First-principles data

Q: What does r²SCAN give for ThCo2P2 in P4/nmm?
A: The density is 9.32 g/cm³, the energy above competing phases is -58 meV/atom, the cohesive energy is 5.47 eV/atom and the states at Fermi level is 0.29 per eV per atom.

Q: What does r²SCAN give for TiTa2CN2 in P63/mmc?
A: The density is 11.90 g/cm³, the energy above competing phases is 46 meV/atom, the cohesive energy is 7.58 eV/atom and the states at Fermi level is 0.16 per eV per atom.